Simulation summary

Task: estimate the r2SCAN+rVV10 result for Zr8TiNbZn2Sb4 (P42/mcm).
Answer: density 7.56 g/cm³, energy above competing phases 6 meV/atom, cohesive energy 5.30 eV/atom and states at Fermi level 0.59 per eV per atom

Task: estimate the HSE06 result for Tl3Mg2Nb3O14 (R-3m).
Answer: theoretical band gap 1.9 eV

Task: estimate the r2SCAN result for Ta5HgBi2 (P4/mmm).
Answer: bulk modulus 55 GPa

Task: estimate the r2SCAN result for BiAuO2 (P-1).
Answer: energy of formation -0.8 eV/atom

Task: estimate the r2SCAN result for GdO (P3m1).
Answer: volume 18 Å³/atom

Q: What does r2SCAN give for a neutral N vacancy in HfTiN2 (R-3m)?
A: The energy of a vacancy of the most electronegative element is 3.35 eV and the change of the net moment by a vacancy is 0.00 μB.

Q: What does r2SCAN, against HSE06's band edges give for H in an interstitial position in Sr6CaAl4O12Te (P4/mmm)?
A: The formation energy of interstitial H⁺ at the valence-band top is 1.50 eV.

Q: What does HSE06 give for Li5Ga11Sb6SiSe9S3 (P1)?
A: The theoretical least direct gap is 1.92 eV.

Task: estimate the r2SCAN+rVV10 result for the LiMg6InTe8 (100) surface (Imm2).
Answer: surface energy 0.5 J/m2

Task: estimate the r2SCAN+rVV10 result for the (01-18) surface of Ba2Sr2MgCdMo2O12 (R-3).
Answer: surface energy 1.2 J/m2

Task: estimate the r2SCAN+rVV10 result for Be4PoTe3 (P-43m).
Answer: volume 23 Å³/atom

Task: estimate the r2SCAN+U+rVV10 result for Y3CuO6 (P-1).
Answer: volume 13 Å³/atom